Relaxed structures from a DFT study of Be on Si's site at the 30° Shockley partial in Si (Fd-3m)

They can include metastable forms and reference structures, such as a clean host or a free molecule. Learned potentials proposed many of the starting structures, and made any amorphous part.

The defect in the perfect supercell (BeSi575, charge -2), relaxed in r2SCAN:
576
Lattice="20.0042 -18.8602 0 20.0042 18.8602 0 0 0 15.3993" pbc="T T T"
Si 20.003 -16.507 0
Si 22.225 -15.718 0
Si 15.559 -13.364 0
Si 22.23 -13.36 0
Si 17.781 -12.576 0
Si 24.451 -12.572 -0.001
Si 11.113 -10.219 0
Si 17.783 -10.218 0
Si 24.458 -10.214 0
Si 13.336 -9.432 0
Si 20.006 -9.431 0
Si 13.337 -7.074 0
Si 20.008 -7.073 0
Si 26.691 -7.066 0.001
Si 8.889 -6.287 0
Si 15.559 -6.288 0
Si 22.231 -6.289 0
Si 8.89 -3.929 0
Si 15.56 -3.93 0
Si 22.233 -3.931 0
Si 4.441 -3.144 0
Si 11.113 -3.142 0
Si 17.783 -3.144 0
Si 4.444 -0.786 0
Si 11.114 -0.784 0
Si 17.783 -0.786 0
Si 24.454 -0.79 0
Si 31.116 -0.807 0.002
Si 6.667 0.001 0
Si 13.336 0.003 0
Si 20.006 -0.001 0
Si 33.34 2.347 0
Si 6.67 2.359 0
Si 13.336 2.361 -0.001
Si 20.004 2.357 0
Si 26.674 2.351 0
Si 8.892 3.15 0
Si 15.559 3.149 0
Si 22.227 3.142 0
Si 28.897 3.139 -0.001
Si 35.561 3.139 -0.001
Si 22.225 5.501 0
Si 28.895 5.497 0
Si 17.777 6.292 0
Si 24.449 6.285 0
Si 31.117 6.283 0
Si 24.447 8.643 0
Si 19.996 9.431 0
Si 26.67 9.429 0
Si 13.338 9.485 0.004
Si 26.671 11.787 0
Si 15.507 12.552 0.004
Si 22.22 12.571 0
Si 22.222 14.93 -0.001
Si 19.998 18.855 0
Si 18.89 -15.72 1.924
Si 18.894 -13.362 1.925
Si 25.565 -13.357 1.924
Si 14.447 -12.576 1.925
Si 21.116 -12.575 1.925
Si 14.448 -10.219 1.925
Si 21.119 -10.217 1.925
Si 27.793 -10.209 1.921
Si 10.001 -9.432 1.925
Si 16.671 -9.432 1.925
Si 23.342 -9.43 1.924
Si 10.002 -7.074 1.925
Si 16.672 -7.074 1.925
Si 23.343 -7.072 1.927
Si 30.019 -7.059 1.905
Si 12.225 -6.287 1.925
Si 18.895 -6.288 1.925
Si 25.566 -6.291 1.92
Si 32.259 -6.309 1.882
Si 5.555 -3.93 1.925
Si 12.225 -3.929 1.925
Si 18.896 -3.93 1.925
Si 25.57 -3.933 1.924
Si 32.22 -3.947 1.905
Si 27.797 -3.154 1.913
Si 34.443 -3.158 1.914
Si 7.778 -3.143 1.925
Si 14.448 -3.143 1.925
Si 21.119 -3.146 1.924
Si 1.109 -0.789 1.924
Si 7.779 -0.785 1.925
Si 14.448 -0.785 1.925
Si 21.118 -0.787 1.925
Si 27.788 -0.795 1.924
Si 34.447 -0.799 1.921
Si 3.331 -0.001 1.925
Si 10.002 0.003 1.925
Si 16.671 0.001 1.925
Si 23.342 -0.003 1.924
Si 30.011 -0.005 1.921
Si 36.668 -0.008 1.923
Si 3.335 2.357 1.925
Si 10.003 2.36 1.924
Si 16.669 2.359 1.924
Si 23.339 2.355 1.925
Si 30.005 2.352 1.926
Si 36.672 2.351 1.924
Si 5.557 3.146 1.925
Si 18.892 3.145 1.925
Si 25.563 3.14 1.924
Si 32.229 3.138 1.924
Si 12.225 3.15 1.924
Si 12.225 5.508 1.921
Si 18.889 5.503 1.924
Si 25.56 5.498 1.925
Si 32.229 5.496 1.925
Si 7.783 6.293 1.923
Si 14.448 6.294 1.927
Si 21.113 6.287 1.925
Si 27.783 6.285 1.925
Si 14.437 8.649 1.911
Si 21.111 8.646 1.924
Si 27.782 8.642 1.925
Si 10.012 9.441 1.914
Si 16.661 9.435 1.925
Si 23.335 9.429 1.925
Si 16.66 11.794 1.911
Si 23.335 11.787 1.924
Si 18.884 12.569 1.926
Si 25.558 12.573 1.925
Si 18.885 14.927 1.921
Si 21.108 15.713 1.924
Si 20.003 -16.506 3.85
Si 22.226 -15.718 3.85
Si 15.558 -13.364 3.85
Si 22.229 -13.36 3.85
Si 17.781 -12.576 3.85
Si 24.452 -12.572 3.849
Si 11.113 -10.219 3.85
Si 17.783 -10.218 3.85
Si 24.455 -10.214 3.849
Si 13.336 -9.432 3.85
Si 20.005 -9.432 3.85
Si 26.679 -9.428 3.847
Si 13.336 -7.074 3.85
Si 26.681 -7.07 3.847
Si 8.89 -6.287 3.85
Si 15.559 -6.288 3.85
Si 28.908 -6.292 3.839
Si 8.89 -3.929 3.85
Si 15.56 -3.93 3.85
Si 22.231 -3.931 3.85
Si 28.9 -3.934 3.846
Si 35.554 -3.935 3.844
Si 31.126 -3.155 3.839
Si 4.442 -3.144 3.85
Si 11.113 -3.143 3.85
Si 17.783 -3.144 3.849
Si 24.456 -3.147 3.848
Si 4.444 -0.786 3.85
Si 11.114 -0.785 3.85
Si 17.783 -0.787 3.849
Si 24.453 -0.789 3.85
Si 31.116 -0.796 3.847
Si 37.782 -0.792 3.848
Si 6.667 0.001 3.85
Si 13.336 0.003 3.85
Si 20.006 -0.001 3.85
Si 26.677 -0.006 3.848
Si 33.339 -0.009 3.847
Si 33.339 2.349 3.849
Si 6.67 2.359 3.85
Si 13.336 2.36 3.849
Si 20.004 2.357 3.849
Si 26.673 2.353 3.85
Si 8.892 3.148 3.85
Si 22.228 3.142 3.85
Si 35.561 3.138 3.849
Si 8.894 5.506 3.848
Si 15.556 5.501 3.849
Si 22.225 5.5 3.849
Si 11.116 6.295 3.848
Si 17.779 6.289 3.85
Si 24.449 6.285 3.85
Si 31.117 6.284 3.85
Si 17.775 8.647 3.847
Si 24.448 8.643 3.849
Si 11.115 8.653 3.844
Si 13.34 9.436 3.845
Si 26.671 9.429 3.85
Si 13.324 11.795 3.837
Si 20.001 11.789 3.849
Si 26.671 11.787 3.849
Si 15.553 12.567 3.845
Si 22.223 14.93 3.849
Si 17.774 15.71 3.848
Si 20 18.856 3.85
Si 20.006 -7.073 3.851
Si 22.229 -6.289 3.85
Si 15.56 3.144 3.851
Si 28.896 3.141 3.85
Si 28.894 5.498 3.851
Si 20 9.43 3.85
Si 22.224 12.572 3.851
Si 18.891 -15.72 5.775
Si 18.894 -13.362 5.775
Si 25.564 -13.357 5.775
Si 14.447 -12.577 5.775
Si 21.116 -12.575 5.775
Si 14.447 -10.219 5.775
Si 21.119 -10.216 5.775
Si 27.789 -10.211 5.775
Si 10.001 -9.431 5.775
Si 16.67 -9.432 5.775
Si 23.342 -9.43 5.775
Si 10.002 -7.074 5.775
Si 16.67 -7.074 5.775
Si 23.344 -7.072 5.775
Si 30.009 -7.068 5.775
Si 12.224 -6.287 5.775
Si 18.892 -6.288 5.775
Si 25.569 -6.29 5.775
Si 32.237 -6.294 5.775
Si 5.555 -3.929 5.775
Si 12.225 -3.929 5.775
Si 18.895 -3.93 5.775
Si 25.567 -3.931 5.775
Si 32.224 -3.935 5.775
Si 27.792 -3.15 5.775
Si 34.449 -3.153 5.775
Si 7.778 -3.143 5.775
Si 14.448 -3.143 5.775
Si 21.119 -3.145 5.775
Si 1.109 -0.788 5.775
Si 7.78 -0.785 5.775
Si 14.448 -0.785 5.775
Si 21.117 -0.787 5.775
Si 27.786 -0.792 5.775
Si 34.448 -0.794 5.775
Si 3.332 -0.001 5.775
Si 10.002 0.003 5.775
Si 16.672 -0.001 5.775
Si 23.341 -0.003 5.775
Si 30.011 -0.008 5.775
Si 36.67 -0.006 5.775
Si 3.335 2.357 5.775
Si 10.003 2.361 5.775
Si 16.671 2.356 5.775
Si 23.339 2.355 5.775
Si 30.006 2.351 5.775
Si 36.673 2.352 5.775
Si 5.557 3.145 5.775
Si 12.226 3.148 5.775
Si 18.893 3.144 5.775
Si 25.562 3.14 5.775
Si 32.229 3.138 5.775
Si 12.224 5.506 5.775
Si 18.89 5.502 5.775
Si 25.56 5.499 5.775
Si 32.228 5.496 5.775
Si 7.783 6.291 5.775
Si 14.448 6.291 5.775
Si 21.114 6.287 5.775
Si 27.783 6.286 5.775
Si 14.441 8.649 5.775
Si 21.112 8.645 5.775
Si 27.782 8.644 5.775
Si 10.009 9.434 5.775
Si 16.667 9.431 5.775
Si 23.336 9.429 5.775
Si 16.662 11.79 5.775
Si 23.338 11.787 5.775
Si 18.888 12.57 5.775
Si 25.561 12.573 5.775
Si 18.887 14.928 5.775
Si 21.11 15.714 5.775
Si 20.003 -16.506 7.7
Si 22.226 -15.718 7.7
Si 15.558 -13.364 7.7
Si 22.229 -13.36 7.7
Si 17.781 -12.576 7.7
Si 24.452 -12.572 7.7
Si 11.113 -10.219 7.7
Si 17.783 -10.218 7.7
Si 24.455 -10.214 7.7
Si 13.336 -9.432 7.7
Si 20.005 -9.432 7.7
Si 26.679 -9.428 7.703
Si 13.336 -7.074 7.7
Si 20.006 -7.074 7.699
Si 26.681 -7.07 7.702
Si 8.89 -6.287 7.7
Si 15.559 -6.288 7.7
Si 22.229 -6.289 7.699
Si 28.908 -6.292 7.711
Si 8.89 -3.929 7.7
Si 15.56 -3.93 7.7
Si 22.231 -3.931 7.7
Si 28.9 -3.934 7.703
Si 35.554 -3.935 7.706
Si 31.126 -3.155 7.711
Si 4.442 -3.144 7.7
Si 11.113 -3.143 7.7
Si 17.783 -3.144 7.7
Si 24.456 -3.147 7.701
Si 4.444 -0.786 7.7
Si 11.114 -0.785 7.7
Si 17.783 -0.787 7.7
Si 24.453 -0.789 7.7
Si 31.116 -0.796 7.702
Si 37.782 -0.792 7.701
Si 6.667 0.001 7.7
Si 13.336 0.003 7.7
Si 20.006 -0.001 7.7
Si 26.677 -0.006 7.702
Si 33.339 -0.009 7.703
Si 33.339 2.349 7.7
Si 6.67 2.359 7.7
Si 13.336 2.36 7.7
Si 20.004 2.357 7.7
Si 26.673 2.353 7.7
Si 8.892 3.148 7.7
Si 15.56 3.144 7.699
Si 22.228 3.142 7.7
Si 28.896 3.141 7.699
Si 35.561 3.138 7.7
Si 8.894 5.506 7.701
Si 15.556 5.501 7.7
Si 22.225 5.5 7.7
Si 28.894 5.498 7.699
Si 11.116 6.295 7.702
Si 17.779 6.289 7.7
Si 24.449 6.285 7.7
Si 31.117 6.284 7.7
Si 17.775 8.647 7.703
Si 24.448 8.643 7.7
Si 11.115 8.653 7.706
Si 13.34 9.436 7.705
Si 20 9.43 7.7
Si 26.671 9.429 7.7
Si 13.324 11.795 7.713
Si 20.001 11.789 7.701
Si 26.671 11.787 7.7
Si 15.553 12.567 7.704
Si 22.224 12.572 7.699
Si 22.223 14.93 7.7
Si 17.774 15.71 7.702
Si 20 18.856 7.7
Si 18.89 -15.72 9.625
Si 18.894 -13.362 9.625
Si 25.565 -13.357 9.626
Si 14.447 -12.576 9.625
Si 21.116 -12.575 9.625
Si 14.448 -10.219 9.625
Si 21.119 -10.217 9.624
Si 27.793 -10.209 9.629
Si 10.001 -9.432 9.625
Si 16.671 -9.432 9.625
Si 23.342 -9.43 9.626
Si 10.002 -7.074 9.625
Si 16.672 -7.074 9.625
Si 23.343 -7.072 9.623
Si 30.019 -7.059 9.644
Si 12.225 -6.287 9.625
Si 18.895 -6.288 9.625
Si 25.566 -6.291 9.629
Si 5.555 -3.93 9.625
Si 12.225 -3.929 9.625
Si 18.896 -3.93 9.625
Si 25.57 -3.933 9.625
Si 32.22 -3.947 9.644
Si 27.797 -3.154 9.636
Si 34.443 -3.158 9.636
Si 7.778 -3.143 9.625
Si 14.448 -3.143 9.625
Si 21.119 -3.145 9.625
Si 1.109 -0.789 9.625
Si 7.779 -0.785 9.625
Si 14.448 -0.785 9.625
Si 21.118 -0.787 9.625
Si 27.788 -0.795 9.625
Si 34.447 -0.799 9.629
Si 3.331 -0.001 9.625
Si 10.002 0.003 9.625
Si 16.671 0.001 9.625
Si 23.342 -0.003 9.625
Si 30.011 -0.005 9.629
Si 36.668 -0.008 9.627
Si 3.335 2.357 9.625
Si 10.003 2.36 9.625
Si 16.669 2.359 9.626
Si 23.339 2.355 9.625
Si 30.005 2.352 9.623
Si 36.673 2.351 9.625
Si 5.557 3.146 9.625
Si 18.892 3.145 9.625
Si 25.563 3.14 9.625
Si 32.229 3.138 9.626
Si 12.225 3.15 9.625
Si 12.225 5.508 9.629
Si 18.889 5.503 9.626
Si 25.56 5.498 9.625
Si 32.229 5.496 9.624
Si 7.783 6.293 9.627
Si 14.448 6.294 9.623
Si 21.113 6.287 9.625
Si 27.783 6.285 9.625
Si 14.437 8.649 9.639
Si 21.111 8.646 9.626
Si 27.782 8.642 9.625
Si 10.012 9.441 9.636
Si 16.661 9.435 9.625
Si 23.335 9.429 9.625
Si 16.66 11.794 9.639
Si 23.335 11.787 9.625
Si 18.884 12.569 9.623
Si 25.558 12.573 9.625
Si 18.885 14.927 9.629
Si 21.108 15.713 9.625
Si 32.259 -6.309 9.667
Si 20.003 -16.507 11.55
Si 22.225 -15.718 11.55
Si 15.559 -13.364 11.549
Si 22.23 -13.36 11.549
Si 17.781 -12.576 11.55
Si 11.113 -10.219 11.549
Si 17.783 -10.218 11.549
Si 24.458 -10.214 11.55
Si 13.336 -9.432 11.55
Si 20.006 -9.431 11.55
Si 13.337 -7.074 11.55
Si 20.008 -7.073 11.549
Si 26.691 -7.066 11.548
Si 8.889 -6.287 11.55
Si 15.559 -6.288 11.55
Si 8.89 -3.929 11.55
Si 15.56 -3.93 11.55
Si 22.233 -3.931 11.55
Si 4.441 -3.144 11.55
Si 11.113 -3.142 11.55
Si 17.783 -3.144 11.55
Si 4.444 -0.786 11.55
Si 11.114 -0.784 11.55
Si 17.783 -0.786 11.55
Si 24.454 -0.79 11.55
Si 31.116 -0.807 11.548
Si 6.667 0.001 11.55
Si 13.336 0.003 11.55
Si 20.006 -0.001 11.55
Si 33.34 2.347 11.55
Si 6.67 2.359 11.55
Si 20.004 2.357 11.55
Si 26.674 2.351 11.55
Si 8.892 3.15 11.55
Si 22.228 3.142 11.55
Si 22.225 5.501 11.55
Si 28.895 5.497 11.549
Si 24.449 6.285 11.55
Si 31.117 6.283 11.55
Si 24.447 8.643 11.55
Si 19.996 9.431 11.55
Si 26.67 9.429 11.55
Si 13.339 9.485 11.546
Si 26.671 11.787 11.55
Si 15.507 12.552 11.546
Si 22.22 12.571 11.55
Si 19.998 18.856 11.55
Si 24.451 -12.572 11.55
Si 26.679 -9.425 11.555
Si 22.231 -6.289 11.55
Si 28.919 -6.308 11.594
Si 28.918 -3.947 11.552
Si 35.547 -3.947 11.566
Si 31.145 -3.161 11.595
Si 24.457 -3.148 11.551
Si 37.781 -0.795 11.552
Si 26.679 -0.007 11.551
Si 33.337 -0.01 11.555
Si 13.336 2.361 11.55
Si 15.558 3.149 11.55
Si 28.897 3.139 11.55
Si 35.561 3.139 11.55
Si 8.896 5.507 11.552
Si 15.553 5.507 11.552
Si 11.116 6.307 11.552
Si 17.777 6.292 11.55
Si 11.124 8.665 11.567
Si 17.771 8.651 11.553
Si 19.995 11.789 11.552
Si 22.222 14.93 11.55
Si 17.763 15.707 11.551
Si 13.264 11.838 11.673
Si 18.891 -15.718 13.474
Si 18.895 -13.361 13.474
Si 25.564 -13.36 13.474
Si 14.447 -12.577 13.474
Si 21.117 -12.573 13.474
Si 14.448 -10.219 13.474
Si 21.12 -10.216 13.474
Si 27.803 -10.211 13.474
Si 10.001 -9.432 13.474
Si 16.671 -9.432 13.474
Si 23.343 -9.43 13.474
Si 30.004 -9.375 13.475
Si 10.002 -7.074 13.474
Si 16.672 -7.074 13.474
Si 23.347 -7.071 13.474
Si 30.148 -7.022 13.474
Si 12.225 -6.287 13.474
Si 18.895 -6.288 13.474
Si 25.571 -6.292 13.474
Be 32.229 -6.287 13.475
Si 32.228 -4.081 13.474
Si 5.555 -3.93 13.474
Si 12.225 -3.929 13.474
Si 18.896 -3.93 13.474
Si 25.574 -3.933 13.474
Si 27.801 -3.156 13.474
Si 34.398 -3.161 13.474
Si 7.778 -3.143 13.474
Si 14.448 -3.143 13.474
Si 21.119 -3.146 13.474
Si 1.107 -0.79 13.474
Si 7.779 -0.785 13.474
Si 14.448 -0.785 13.474
Si 21.118 -0.787 13.474
Si 27.791 -0.798 13.474
Si 34.452 -0.808 13.474
Si 3.33 -0.002 13.474
Si 10.002 0.003 13.474
Si 16.671 0.001 13.474
Si 23.342 -0.003 13.474
Si 30.014 -0.01 13.474
Si 36.667 -0.004 13.474
Si 30.007 2.347 13.474
Si 3.333 2.355 13.474
Si 10.003 2.361 13.474
Si 16.669 2.359 13.474
Si 23.339 2.355 13.474
Si 36.675 2.352 13.474
Si 5.555 3.143 13.474
Si 18.892 3.146 13.474
Si 25.563 3.14 13.474
Si 32.229 3.137 13.474
Si 12.225 3.152 13.475
Si 12.225 5.51 13.474
Si 18.889 5.504 13.474
Si 25.56 5.498 13.474
Si 32.229 5.495 13.474
Si 7.779 6.294 13.475
Si 14.445 6.306 13.475
Si 21.113 6.288 13.474
Si 27.783 6.284 13.474
Si 21.11 8.646 13.474
Si 27.782 8.642 13.474
Si 14.426 8.664 13.474
Si 16.654 9.44 13.475
Si 23.334 9.429 13.474
Si 16.644 11.8 13.474
Si 23.334 11.788 13.474
Si 18.873 12.568 13.474
Si 25.558 12.573 13.474
Si 18.883 14.927 13.474
Si 21.106 15.712 13.474
Si 13.264 11.837 15.276
Si 26.679 -9.425 15.394
Si 28.919 -6.308 15.355
Si 28.918 -3.947 15.396
Si 35.547 -3.947 15.382
Si 31.145 -3.161 15.354
Si 24.457 -3.148 15.398
Si 37.781 -0.795 15.397
Si 26.679 -0.007 15.398
Si 33.337 -0.01 15.394
Si 8.896 5.507 15.397
Si 15.553 5.507 15.397
Si 11.116 6.307 15.397
Si 11.124 8.665 15.382
Si 17.771 8.651 15.396
Si 19.995 11.789 15.397
Si 17.763 15.707 15.398
